Calculated properties

Task: estimate the DFT-LDA result for Ti3WSi8 in Amm2 (on the lattice of Ti3WAl8).
Answer: N(E) within ~0.4 eV of EF 0.701 states/eV per atom

Q: What does DFT (PBEsol) give for Co5Pd in Amm2 (-1.5% biaxial strain in the (001) plane)?
A: The N(E) within ~0.4 eV of EF is 0.930 states/eV per atom, the electron spin polarization in an energy window around EF is -57.27 %, the maximum site-projected spin moment is 1.702 μ_B and the mean biaxial stress (tension positive) is -6.449 GPa.

Q: What does DFT-LDA give for Al4HfZrC5 in R3m (at 3 GPa)?
A: The N(E) within ~0.4 eV of EF is 0.158 states/eV per atom.

Q: What does DFT (PBEsol) give for Nb2Ti3W3N8 in P3m1 (+3% biaxial strain in the (0001) plane)?
A: The N(E) within ~0.4 eV of EF is 0.355 states/eV per atom, the strain energy Es is 39.09 meV atom⁻¹ and the mean biaxial stress (tension positive) is 20.03 GPa.

Q: What does DFT-LDA give for WS3 in P6/mmm?
A: The N(E) within ~0.4 eV of EF is 0.538 states/eV per atom.

Q: What does PBE+D3(BJ) give for TiMo3S8 in P-6m2 (-2% biaxial strain in the (0001) plane) (remark: doubtful: the average over energy may be far from the value at the Fermi level itself, and can even change the other way)?
A: The N(E) within ~0.4 eV of EF is 0.140 states/eV per atom.

Task: estimate the DFT (PBE) result for La3Ta2N3O4 in I-4m2.
Answer: N(E) within ~0.4 eV of EF 0.259 states/eV per atom

Q: What does DFT-LDA give for Ta2NbCo9 in P-3m1 (-1.5% uniaxial strain along [11-20])?
A: The N(E) within ~0.4 eV of EF is 1.144 states/eV per atom.

Q: What does DFT (PBEsol) give for TaSiCSn in P3m1?
A: The N(E) within ~0.4 eV of EF is 0.709 states/eV per atom.

Task: estimate the LAK result for HfTi3Si4 in Pmn2_1 (Pmn21 order with 40% unlike pairs).
Answer: N(E) within ~0.4 eV of EF 0.337 states/eV per atom

Q: What does r2SCAN meta-GGA give for W3MoGeSi7 in Cm (+3.6% biaxial strain in the (001) plane)?
A: The N(E) within ~0.4 eV of EF is 0.131 states/eV per atom, the strain energy Es is 52.84 meV atom⁻¹ and the mean biaxial stress (tension positive) is 16.04 GPa.

Q: What does r2SCAN meta-GGA give for Ti2V2CN in C2/m?
A: The N(E) within ~0.4 eV of EF is 0.599 states/eV per atom.

Task: estimate the DFT (PBEsol) result for W5Ge3 in P6_3/mcm (+1.5% biaxial strain in the (0001) plane).
Answer: N(E) within ~0.4 eV of EF 0.715 states/eV per atom, strain energy Es 10.21 meV atom⁻¹ and mean biaxial stress (tension positive) 6.739 GPa

Q: What does DFT-LDA give for MgIn in Pm-3m?
A: The N(E) within ~0.4 eV of EF is 0.363 states/eV per atom.

Q: What does DFT (PBE) give for WVO4 in P2/m?
A: The N(E) within ~0.4 eV of EF is 0.469 states/eV per atom, the Hill shear modulus is 113.4 GPa, the E_VRH is 290.0 GPa, the maximum site-projected spin moment is 1.309 μ_B, the νH is 0.279 and the speed of sound (longitudinal, polycrystalline) is 6.946 km/s.

Task: estimate the r2SCAN meta-GGA result for TaMoS2Se2 in P3m1 (+1.5% biaxial strain in the (0001) plane) (remark: doubtful: the average over energy may be far from the value at the Fermi level itself, and can even change the other way).
Answer: N(E) within ~0.4 eV of EF 0.337 states/eV per atom